DFT results

crystal; space group; system; theory; remark; result
LiSnNO; Pmmn; -; GGA-PBEsol; -; "G_VRH 74.89 GPa; VRH Young's modulus 184.5 GPa; Voigt-Reuss-Hill Poisson ratio ν_VRH 0.232; longitudinal sound velocity vl (polycrystalline) 5.951 km/s; aggregate shear-wave velocity VS 3.517 km/s"
Nb2NiAl3; R-3m; -; MACE-MPA-0 (machine-learned potential); -; "G_VRH 100.1 GPa; VRH Young's modulus 249.0 GPa; second-order elastic constant C11 304.4 GPa; second-order elastic constant C12 91.15 GPa; second-order elastic constant C13 95.60 GPa; second-order elastic constant C33 287.2 GPa"
Cd3LaZr2; P4/mmm; -; SevenNet-l3i5 (machine-learned potential); doubtful: it relaxed to a cell whose proportions differ from the given one's by over 8%; "G_VRH 23.13 GPa; VRH Young's modulus 62.40 GPa; second-order elastic constant C11 88.04 GPa; second-order elastic constant C12 51.17 GPa; second-order elastic constant C13 64.15 GPa; second-order elastic constant C33 85.70 GPa"
SrBiFeZrO6; R3; -; r²SCAN; not the ground state; "G_VRH 62.13 GPa; VRH Young's modulus 160.2 GPa; second-order elastic constant C11 242.2 GPa; second-order elastic constant C12 119.3 GPa; second-order elastic constant C13 65.56 GPa; second-order elastic constant C33 183.2 GPa"
MgCd2SSe2; Imm2; -; r²SCAN; -; "G_VRH 16.62 GPa; VRH Young's modulus 45.20 GPa; Voigt-Reuss-Hill Poisson ratio ν_VRH 0.360; longitudinal sound velocity vl (polycrystalline) 4.083 km/s; aggregate shear-wave velocity VS 1.911 km/s"
La3Ag2NiGa2Sn; Ima2; -; MACE-MPA-0 (machine-learned potential); -; "G_VRH 27.45 GPa; VRH Young's modulus 71.43 GPa; highest Γ-point phonon frequency of the simulation cell 164.6 cm^-1; E − E(Amm2 ordering) -0.733 meV/atom; Voigt-Reuss-Hill Poisson ratio ν_VRH 0.301; longitudinal sound velocity vl (polycrystalline) 3.594 km/s"
IrCu2Al4; Cmmm; -; PET-OMAD-S (machine-learned potential); -; "G_VRH 78.64 GPa; VRH Young's modulus 197.4 GPa; Voigt-Reuss-Hill Poisson ratio ν_VRH 0.255; longitudinal sound velocity vl (polycrystalline) 5.803 km/s; aggregate shear-wave velocity VS 3.327 km/s; θD from elastic constants 453.7 K"
Ga3AlSbAs3; P3m1; -; GFN1-xTB (tight binding); -; "G_VRH 25.85 GPa; VRH Young's modulus 67.47 GPa; second-order elastic constant C11 94.75 GPa; second-order elastic constant C12 43.08 GPa; second-order elastic constant C13 31.16 GPa; second-order elastic constant C33 119.9 GPa"
Ti2NiAs; P21/m; -; MACE-MPA-0 (machine-learned potential); -; "G_VRH 52.90 GPa; VRH Young's modulus 140.5 GPa; Voigt-Reuss-Hill Poisson ratio ν_VRH 0.328; longitudinal sound velocity vl (polycrystalline) 5.666 km/s; aggregate shear-wave velocity VS 2.866 km/s; θD from elastic constants 389.7 K"
AgNi3In; P-1; -; PET-OMat-S (machine-learned potential); -; "G_VRH 38.44 GPa; VRH Young's modulus 104.6 GPa; Voigt-Reuss-Hill Poisson ratio ν_VRH 0.361; longitudinal sound velocity vl (polycrystalline) 4.359 km/s; aggregate shear-wave velocity VS 2.034 km/s; θD from elastic constants 281.2 K"
Zn3CuSe4; P-43m; -; GGA-PBEsol; -; "G_VRH 20.70 GPa; VRH Young's modulus 56.32 GPa; second-order elastic constant C11 83.20 GPa; second-order elastic constant C12 58.95 GPa; second-order elastic constant C44 29.63 GPa; Voigt-Reuss-Hill Poisson ratio ν_VRH 0.360"
Sn2Ge3Se2Te3; C2/m; -; PET-OMAD-S (machine-learned potential); -; "G_VRH 29.77 GPa; VRH Young's modulus 74.53 GPa; Voigt-Reuss-Hill Poisson ratio ν_VRH 0.252; longitudinal sound velocity vl (polycrystalline) 3.753 km/s; aggregate shear-wave velocity VS 2.161 km/s; θD from elastic constants 241.3 K"
NiAg2CuSn4; C2/m; -; SevenNet-l3i5 (machine-learned potential); -; "G_VRH 16.11 GPa; VRH Young's modulus 44.52 GPa; Voigt-Reuss-Hill Poisson ratio ν_VRH 0.382; longitudinal sound velocity vl (polycrystalline) 3.260 km/s; aggregate shear-wave velocity VS 1.426 km/s; θD from elastic constants 173.0 K"
MgHg2SSe2; Cmc21; -; PET-MAD-S 1.6 (machine-learned potential); -; "G_VRH 14.12 GPa; VRH Young's modulus 38.68 GPa; Voigt-Reuss-Hill Poisson ratio ν_VRH 0.369; longitudinal sound velocity vl (polycrystalline) 3.306 km/s; aggregate shear-wave velocity VS 1.504 km/s; θD from elastic constants 167.7 K"
Co8Pd3; C2/m; -; EAM (force field); -; "G_VRH 55.34 GPa; VRH Young's modulus 150.3 GPa; Voigt-Reuss-Hill Poisson ratio ν_VRH 0.358; longitudinal sound velocity vl (polycrystalline) 5.089 km/s; aggregate shear-wave velocity VS 2.393 km/s; θD from elastic constants 346.9 K"
Zr5N4; I4/m; -; MACE-MPA-0 (machine-learned potential); -; "G_VRH 113.1 GPa; VRH Young's modulus 284.8 GPa; second-order elastic constant C11 338.2 GPa; second-order elastic constant C12 113.4 GPa; second-order elastic constant C13 118.4 GPa; second-order elastic constant C33 402.7 GPa"
ZrVMo2N4; P-1; -; PET-OMAD-S (machine-learned potential); -; "G_VRH 182.1 GPa; VRH Young's modulus 453.9 GPa; highest Γ-point phonon frequency of the simulation cell 684.5 cm^-1; Voigt-Reuss-Hill Poisson ratio ν_VRH 0.246; longitudinal sound velocity vl (polycrystalline) 8.188 km/s; aggregate shear-wave velocity VS 4.750 km/s"
Al3As2Sb; Immm; -; MACE-MPA-0 (machine-learned potential); -; "G_VRH 35.32 GPa; VRH Young's modulus 90.43 GPa; Voigt-Reuss-Hill Poisson ratio ν_VRH 0.280; longitudinal sound velocity vl (polycrystalline) 4.876 km/s; aggregate shear-wave velocity VS 2.694 km/s; θD from elastic constants 329.0 K"
Nb3Mo2VC2N4; Cm; -; MACE-MPA-0 (machine-learned potential); -; "G_VRH 145.7 GPa; VRH Young's modulus 383.5 GPa; Voigt-Reuss-Hill Poisson ratio ν_VRH 0.316; longitudinal sound velocity vl (polycrystalline) 8.274 km/s; aggregate shear-wave velocity VS 4.292 km/s; θD from elastic constants 652.6 K"
Li2CsAsI6; R-3; -; MACE-MPA-0 (machine-learned potential); -; "G_VRH 3.80 GPa; VRH Young's modulus 9.84 GPa; second-order elastic constant C11 22.05 GPa; second-order elastic constant C12 6.73 GPa; second-order elastic constant C13 3.87 GPa; second-order elastic constant C33 8.26 GPa"
Ba4AsCl5; Immm; -; MACE-MPA-0 (machine-learned potential); -; "G_VRH 12.82 GPa; VRH Young's modulus 33.00 GPa; Voigt-Reuss-Hill Poisson ratio ν_VRH 0.287; longitudinal sound velocity vl (polycrystalline) 3.468 km/s; aggregate shear-wave velocity VS 1.895 km/s; θD from elastic constants 188.3 K"
Bi2GeN; P63/mmc; -; MACE-MPA-0 (machine-learned potential); -; "G_VRH 17.97 GPa; VRH Young's modulus 50.12 GPa; second-order elastic constant C11 100.6 GPa; second-order elastic constant C12 79.21 GPa; second-order elastic constant C13 61.46 GPa; second-order elastic constant C33 106.4 GPa"
Ti3ZrBi2P2; P3m1; lattice parameters set to Hf3ZrBi2P2 values; PET-OMat-S (machine-learned potential); -; "G_VRH 41.92 GPa; VRH Young's modulus 103.2 GPa; second-order elastic constant C11 113.7 GPa; second-order elastic constant C12 46.00 GPa; second-order elastic constant C13 35.07 GPa; second-order elastic constant C33 115.0 GPa"
MnNi14Sn; P4/mmm; -; MACE-MPA-0 (machine-learned potential); -; "G_VRH 82.90 GPa; VRH Young's modulus 216.8 GPa; second-order elastic constant C11 329.4 GPa; second-order elastic constant C12 84.78 GPa; second-order elastic constant C13 151.8 GPa; second-order elastic constant C33 255.3 GPa"